wurtzite OZn (P63mc), fluorine-on-oxygen substitution adjacent to a magnesium-on-zinc substitution, charge +1, atom: O with 1 Mg at 1.94 Å and 3 Zn at 1.97 to 1.98 Å, 1.9 Å from the defect by r2SCAN ΔSCF (remark: such values missed their lab check) → core-level O 1s binding-energy shift (relative to the perfect crystal) 0.37 eV, initial-state part of the O 1s shift (relative to the perfect crystal) 0.17 eV, final-state (screening) part of the O 1s shift (relative to the perfect crystal) 0.20 eV
amorphous InGaZnO4 (cooled at 270 K/ps), O atom (neighbours Ga at 1.98 Å (which has 6 O), Ga at 1.99 Å (4 O), In at 2.26 Å (5 O), In at 2.47 Å (5 O); 2.49 Å from the defect) at an O vacancy holding one H (charge -1; as H on metal; the missing O was bonded to 1 In, 1 Ga and 2 Zn; nearest metals Ga at 1.9 Å, In at 2.2 Å, Zn at 2.2 Å, Zn at 2.7 Å and Zn at 3.6 Å) by HSE06 ΔSCF on r2SCAN geometries (remark: not checked against measurements; a learned potential made the glass; it may ionize in a larger cell; metals trap two of the electrons, and in HSE06 such forms are almost never as stable as charge +1; without the cell's charged background, about 0.2 eV higher per unit of positive charge) → core-level O 1s binding-energy shift (relative to its element's mean in the defect-free film) -0.41 eV
alpha-quartz O2Si, aluminum-on-silicon substitution adjacent to a carbon-on-oxygen substitution, charge +3, atom: O with 1 C at 1.12 Å, part of the defect by r2SCAN ΔSCF (remark: such values missed their lab check; less sure, as charge may have moved towards the hole) → core-level O 1s binding-energy shift (relative to the perfect crystal) 6.43 eV, final-state (screening) part of the O 1s shift (relative to the perfect crystal) -0.50 eV
SiO2 on Si(110), O atom (bonded to 2 Si at 1.59 to 1.72 Å with an angle of 130°; 2.3 Å from the defect's centre; 1.2 Å into the amorphous SiO2 from the interface) at interstitial H (charge -1; 0.1 Å into the Si from the interface) in a stack by PBEsol ΔSCF on HSE06 geometries (remark: atoms' shifts narrowly missed their lab check; one small model of the interface) → core-level O 1s binding-energy shift (relative to the mean line inside the amorphous SiO2 without the defect) -2.15 eV, initial-state part of the O 1s shift (relative to the mean line inside the amorphous SiO2 without the defect) -1.04 eV, final-state (screening) part of the O 1s shift (relative to the mean line inside the amorphous SiO2 without the defect) -1.11 eV
O(2×2)/Ru(0001) surface with hcp-site O at 1/4 ML coverage, O atom (bonded to Mo, and to Ru of the surface) of intact adsorbed MoOCl4, at a coverage of 0.99/nm² by r2SCAN ΔSCF on r2SCAN+rVV10 geometries (remark: not checked against measurements; at best metastable, as a reacted form is lower) → core-level O 1s binding-energy shift (relative to O bonded to Mo in gaseous MoOCl4, after adding the adsorbate-free surface's work function) -3.57 eV, initial-state part of the O 1s shift (relative to O bonded to Mo in gaseous MoOCl4, after adding the adsorbate-free surface's work function) -0.89 eV, final-state (screening) part of the O 1s shift (relative to O bonded to Mo in gaseous MoOCl4, after adding the adsorbate-free surface's work function) -2.68 eV
bixbyite In2O3, tellurium-on-oxygen substitution, charge +2, atom: O with 1 Te at 1.97 Å and 3 In at 2.24 to 2.40 Å, 2.0 Å from the defect by HSE06 ΔSCF on r2SCAN geometries (remark: such values missed their lab check) → core-level O 1s binding-energy shift (relative to the perfect crystal) 1.89 eV